DFT (r2SCAN) gives an O atom (bonded to 1 In and 2 Ga; 3.67 Å from the defect) at interstitial H (charge -1; as H on metal; nearest metals In at 1.8 Å, In at 2.0 Å, Ga at 2.8 Å, In at 3.0 Å and In at 3.6 Å) in amorphous In-Ga oxide (In:Ga = 1:2) (remark: not checked against measurements; a learned potential made the glass; usually not the lowest form at this charge; includes a lasting rearrangement of the glass; without the cell's charged background, about 0.2 eV higher per unit of positive charge; with the core hole its sign may differ) an initial-state O 1s core-level binding energy shift relative to the O average in the defect-free film of 0.25 eV and an O 1s binding energy shift in the initial-state approximation, relative to the same atom without the defect of -0.24 eV.